With r2SCAN, we obtain for Sn₂Sr₂AsP (space group P4mm) a temperature coefficient of resistance (TCR) at room temperature of 0.34 % per K, an electrical resistivity at 77 K of 12 micro-ohm cm, a ρ_wire (8 nm, 300 K, best of three axes) of 64 micro-ohm cm, a current-weighted average electron MFP ⟨ℓ⟩ at room temperature of 5.2 nm, a transport relaxation time τtr (Drude model, 300 K) of 5.6 fs and an electron thermal conductivity ke at room temperature (WF law) of 14 W/m-K.
With r2SCAN, we obtain for Lu2Cu(SO4)2(TeO3)2 (space group P-1) (at 300 K) a 50% quantile of the κL-weighted phonon frequency distribution for a 100 nm grain size of 44 cm-1 and a 90% quantile of the κL-weighted phonon frequency distribution for a 100 nm grain size of 227 cm-1.
Calculations on ReCsOF₆ (space group P2₁/c) with r2SCAN (remark: without LO-TO splitting) yield a top zone-centre optical mode of 1045 cm-1.
Calculations on free holes in SrZn(OH)₄·H₂O (space group P1̄) with HSE06 with spin–orbit coupling (remark: The holes are so heavy that they may hop rather than move in bands, which the calculation assumes) yield a 300 K Seebeck coefficient when doped to 1e+18 carriers per cubic centimeter of 763 μV/K, a 300 K Seebeck coefficient when doped to 1e+19 carriers per cubic centimeter of 565 μV/K, a 300 K Seebeck coefficient when doped to 1e+20 carriers per cubic centimeter of 367 μV/K and a 300 K Seebeck coefficient when doped to 1e+21 carriers per cubic centimeter of 173 μV/K.